Relaxed structures from a DFT study of interstitial H near the interface of amorphous SiO2 on monolayer MoS2

They can include metastable forms and reference structures, such as a clean host or a free molecule. Learned potentials proposed many of the starting structures, and made any amorphous part.

A periodic cell (H17Mo32O172S64Si82, charge -1), relaxed in HSE06+D3(BJ):
367
Lattice="12.6898 10.9897 0 -12.6898 10.9897 0 0 0 22.2049" pbc="T T T"
S 5.599 8.353 1.433
S -0.783 2.835 1.511
S 2.382 2.848 1.543
S 3.957 5.536 1.542
S -5.548 5.571 1.509
S -2.359 5.573 1.519
S 0.819 5.568 1.543
S -7.142 8.319 1.512
S -3.965 8.328 1.509
S -0.811 8.319 1.507
S 2.337 8.346 1.47
S 8.734 8.332 1.5
S -11.9 11.068 1.516
S -8.734 11.071 1.514
S -5.565 11.07 1.508
S -2.395 11.072 1.498
S 0.766 11.088 1.482
S 3.956 11.09 1.463
S 7.15 11.089 1.475
S 10.32 11.071 1.5
S -7.15 13.833 1.542
S -3.98 13.822 1.513
S -0.81 13.827 1.498
S 2.364 13.835 1.488
S 5.558 13.829 1.487
S 8.738 13.822 1.499
S -5.583 16.548 1.541
S -2.393 16.564 1.521
S 0.783 16.573 1.509
S 3.959 16.565 1.506
S -0.806 19.307 1.52
S 2.382 19.309 1.547
Mo 3.975 7.455 2.886
Mo -3.958 4.655 3.042
Mo -5.544 7.404 3.039
Mo -2.385 7.41 3.047
Mo 0.787 7.421 3.041
Mo 7.139 7.426 3.023
Mo -3.978 10.15 3.041
Mo -7.147 10.154 3.048
Mo -0.804 10.159 3.032
Mo 2.365 10.176 3.002
Mo 5.552 10.173 2.992
Mo 8.72 10.16 3.026
Mo -2.39 12.903 3.041
Mo 0.783 12.908 3.026
Mo 3.96 12.913 3.008
Mo 7.141 12.907 3.026
Mo 10.314 12.903 3.042
Mo 5.548 15.647 3.037
Mo -0.802 15.654 3.042
Mo 2.372 15.651 3.042
Mo 0.788 1.902 3.054
Mo 2.399 4.646 3.129
Mo -0.785 4.661 3.057
Mo -10.315 10.157 3.06
Mo -8.729 12.887 3.063
Mo -5.553 12.892 3.052
Mo -7.172 15.633 3.122
Mo -3.975 15.642 3.059
Mo -2.39 18.4 3.051
Mo 0.78 18.393 3.058
Mo 3.967 18.383 3.053
Mo -0.797 21.14 3.05
S 2.428 8.315 4.521
S 5.509 8.308 4.504
S 3.958 11.083 4.525
S -0.793 2.832 4.574
S 2.366 2.785 4.61
S -5.549 5.568 4.574
S -2.383 5.575 4.581
S 0.777 5.604 4.608
S -7.13 8.309 4.568
S -3.971 8.321 4.582
S -0.794 8.334 4.578
S 8.704 8.335 4.571
S -11.907 11.064 4.596
S -8.73 11.066 4.591
S -5.556 11.06 4.587
S -2.393 11.062 4.561
S 0.793 11.073 4.562
S 7.122 11.071 4.556
S 10.291 11.063 4.562
S -7.131 13.775 4.609
S -3.967 13.809 4.593
S -0.794 13.823 4.558
S 2.378 13.809 4.563
S 5.545 13.809 4.562
S 8.724 13.812 4.576
S -5.547 16.594 4.593
S -2.389 16.564 4.583
S 0.782 16.558 4.589
S 3.964 16.55 4.583
S -0.806 19.311 4.594
S 2.376 19.306 4.591
S 3.963 5.368 4.868
H 3.96 4.262 5.718
H 4.971 9.034 6.544
H -7.751 8.954 6.658
O -1.51 1.358 7.093
H -0.935 6.621 7.091
O -1.554 12.379 7.096
H -0.964 17.617 7.081
O 4.662 9.653 7.216
O -8.059 9.594 7.308
H -1.845 11.53 7.433
H 10.782 11.547 7.439
O -1.698 3.949 7.673
H -2.46 8.311 7.699
O -1.688 14.953 7.678
H -2.449 19.316 7.719
O -1.622 6.624 7.762
O -2.99 9.12 7.756
O 9.707 9.133 7.775
O -1.629 17.625 7.774
O 0.654 2.725 7.91
O 0.653 13.706 7.91
Si -0.976 2.549 8.025
O -5.489 9.852 8.008
O 7.209 9.855 8.02
Si -0.978 13.547 8.031
Si -7.033 10.101 8.434
Si 5.651 10.088 8.399
Si -1.834 5.254 8.622
Si -1.831 16.254 8.633
Si -4.269 9.074 8.735
Si 8.424 9.075 8.75
O -7.377 11.65 8.736
O 5.314 11.625 8.768
O -9.576 13.125 8.876
O 3.117 13.112 8.881
O -4.672 7.56 9.134
O 8.027 7.559 9.144
Si 1.557 2.318 9.201
O -3.326 5.319 9.229
Si 1.56 13.305 9.201
O -3.321 16.307 9.247
O -6.037 5.383 9.497
Si -8.118 12.825 9.533
Si 4.577 12.819 9.534
O -7.185 14.13 9.475
O 5.514 14.119 9.453
O -6.033 16.375 9.515
O -1.282 2.212 9.601
O -1.278 13.212 9.609
O 0.935 0.896 9.746
O 5.422 9.187 9.717
O -0.687 5.125 9.753
Si -4.628 6.105 9.796
O -7.203 9.271 9.806
O 0.933 11.887 9.751
O -0.677 16.128 9.758
Si -4.623 17.097 9.811
O -3.953 9.833 10.124
O 8.734 9.827 10.145
O 4.095 5.169 10.29
Si -7.129 15.503 10.314
Si 5.564 15.489 10.295
O 4.094 16.137 10.275
Si -0.534 1.044 10.439
O 1.306 3.442 10.36
O 1.665 6.024 10.445
O -1.495 10.742 10.422
O 11.2 10.731 10.415
Si -0.534 12.041 10.447
O 1.314 14.438 10.354
O 1.676 17.025 10.439
Si 0.584 4.851 10.698
Si 0.598 15.85 10.696
O 3.636 7.656 10.822
O 3.682 18.637 10.75
Si -8.153 8.95 11.045
Si 4.533 8.948 11.016
Si -2.995 10.7 11.048
Si 3.132 6.175 11.088
Si 9.706 10.693 11.055
O -3.572 12.222 11.142
O 9.136 12.219 11.146
O -8.285 12.541 11.117
O 4.419 12.568 11.127
Si 3.153 17.171 11.061
O -9.211 10.144 11.297
O 3.506 10.169 11.264
O -4.548 6.056 11.414
O -4.541 17.051 11.429
O -6.807 15.349 11.902
O 5.887 15.334 11.883
O -0.236 1.441 11.982
O -2.112 5.984 11.996
O -0.226 12.431 11.989
O -2.104 16.958 12.005
Si -8.938 11.492 12.147
Si 3.771 11.5 12.141
O -3.503 3.657 12.197
O -3.514 14.645 12.205
O 0.181 4.973 12.281
O -7.193 8.778 12.343
O 5.544 8.808 12.279
O 0.202 15.971 12.28
Si -3.515 5.28 12.369
O -5.685 13.139 12.437
Si -4.065 13.133 12.387
O 7.024 13.134 12.438
Si 8.643 13.133 12.388
Si -3.512 16.266 12.382
O 0.785 10.048 12.518
O 0.771 21.042 12.524
O -2.97 10.085 12.551
O 9.745 10.086 12.561
O 3.086 5.894 12.691
O -10.321 12.116 12.685
O 2.383 12.112 12.681
O 3.123 16.919 12.67
O -0.137 7.594 12.751
O -0.143 18.589 12.758
Si -0.787 6.125 12.9
Si -11.847 11.637 12.885
Si 0.858 11.632 12.882
Si -0.777 17.112 12.904
Si -6.602 14.293 13.099
Si 6.093 14.285 13.084
O -7.916 11.074 13.334
O 4.787 11.064 13.326
Si 0.721 8.748 13.47
Si -6.896 9.829 13.541
Si 5.821 9.827 13.508
O -5.382 10.353 13.542
O 7.33 10.365 13.535
Si 0.713 19.743 13.477
O 2.223 8.177 13.717
O -3.599 12.321 13.728
O 9.113 12.326 13.731
O 4.704 13.76 13.739
O 2.218 19.175 13.717
Si -3.827 10.703 13.791
Si 8.884 10.709 13.797
O -7.996 13.784 13.752
O -3.79 5.591 13.918
O -3.777 16.578 13.933
Si 2.792 17.694 14.048
Si 2.782 6.693 14.064
O 0.42 0.865 14.417
O -1.258 5.992 14.445
O 0.442 11.848 14.415
O -5.771 14.893 14.361
O 6.906 14.902 14.351
O -1.243 16.974 14.451
O 4.17 6.797 14.9
O 5.574 9.047 14.886
O -7.149 9.082 14.937
O 0.084 9.265 14.88
O 1.636 16.958 14.935
O 4.164 17.801 14.909
O 0.082 20.26 14.89
O 1.631 5.991 14.983
Si -2.758 6.045 15.069
Si -2.741 17.032 15.079
O -3.325 10.083 15.174
O 9.377 10.086 15.182
O 2.863 3.84 15.295
Si -8.575 13.849 15.271
Si 4.117 13.821 15.253
O 2.864 14.801 15.262
O -3.338 7.478 15.523
O -3.313 18.47 15.53
Si -12.381 10.727 15.572
Si 0.307 10.719 15.564
Si -7.851 7.947 15.836
Si 4.857 7.94 15.806
O -9.051 12.402 15.786
O 3.643 12.373 15.773
Si 6.813 14.66 15.95
Si -5.871 14.665 15.963
Si 1.845 15.776 16.026
Si 1.847 4.808 16.073
O -2.732 5.011 16.305
Si -3.438 8.903 16.264
Si 9.267 8.904 16.271
O -7.439 14.432 16.268
O 5.246 14.407 16.261
O -2.709 16.003 16.318
O -10.992 10.708 16.382
O 1.683 10.7 16.397
O -5.053 13.335 16.427
O 7.652 13.341 16.403
O 0.555 3.928 16.538
O -0.88 11.19 16.503
O 11.826 11.195 16.531
O 0.555 14.895 16.498
O -9.003 8.661 16.714
O 3.713 8.683 16.672
O -5.276 4.905 16.813
O -5.251 15.897 16.816
O -6.737 7.38 16.88
O 5.963 7.375 16.86
Si -9.975 11.812 16.97
Si 2.718 11.796 16.962
O -4.83 9.126 17.082
O 7.869 9.122 17.084
O -2.173 8.93 17.242
O -2.164 19.924 17.259
O 2.48 5.424 17.436
O 2.476 16.398 17.386
Si -3.796 4.905 17.518
Si -3.776 15.889 17.528
O -3.033 12.095 17.579
O 9.652 12.094 17.578
O 1.897 1.993 17.709
O 1.926 12.991 17.696
Si -4.273 13.078 17.836
Si 8.416 13.083 17.821
Si 0.651 3.015 17.902
Si -6.002 8.386 17.944
Si 6.693 8.371 17.932
Si -1.485 11.798 17.861
Si 11.202 11.807 17.878
Si 0.659 13.996 17.87
O -9.036 11.026 18.014
O 3.647 11.013 18.018
Si -8.825 9.427 18.132
Si 3.872 9.411 18.11
O -0.686 2.18 18.236
O -0.668 13.154 18.214
O -3.675 3.517 18.328
O -3.656 14.499 18.332
O -3.488 6.13 18.488
O -7.239 9.28 18.538
O 5.457 9.27 18.524
O -3.469 17.113 18.502
O -0.012 8.478 18.657
Si -1.52 9.068 18.71
O -0.016 19.486 18.71
Si -1.529 20.067 18.735
H 6.858 11.774 18.797
H -5.993 11.942 18.756
Si 2.121 5.233 19.018
O -1.399 10.666 19.024
O 11.274 10.677 19.045
O -5.26 12.516 18.977
O 7.401 12.546 18.954
Si 2.128 16.218 18.976
O 1.016 4.03 19.107
O -9.963 8.832 19.102
O 2.734 8.781 19.058
O 1.027 15.015 19.07
O -5.254 7.793 19.243
O 7.433 7.776 19.234
O 1.473 6.57 19.629
Si 1.304 8.175 19.572
O 1.513 17.565 19.576
Si 1.315 19.164 19.594
Si -3.782 7.215 19.65
O -2.56 8.29 19.69
H 3.931 15.08 19.665
Si -3.786 18.197 19.659
O -2.574 19.286 19.705
O 3.497 4.857 19.77
O 3.462 15.898 19.825
H 3.528 4.868 20.727
O 0.93 8.828 20.986
O 0.953 19.738 21.047
O -3.839 6.559 21.11
O -3.852 17.546 21.119
H -4.643 6.149 21.436
H -4.654 17.136 21.449
H 1.529 8.728 21.736
H 1.595 19.646 21.759
